First-principles data

[hybrid DFT (HSE06)] monoclinic arsenic selenide [P21/c, #14], Cd_As, Wyckoff position 4e, coordinated by 3 Se at 2.42 Å on average: distance from the Cd atom to its nearest neighbour, Se (charge +3) = 2.65 Å, displacement of the Cd atom from the lattice site (charge +3) = 2.31 Å, distance from the Cd atom to its nearest neighbour, Se (charge +1) = 2.58 Å, displacement of the Cd atom from the lattice site (charge +1) = 1.40 Å, distance from the Cd atom to its nearest neighbour, Se (charge -1) = 2.58 Å, displacement of the Cd atom from the lattice site (charge -1) = 0.33 Å